Simulation summary

compound	method	computed band-gap energy [eV]
chalcopyrite BeGeP₂	G0W0 with spin-orbit coupling	1.78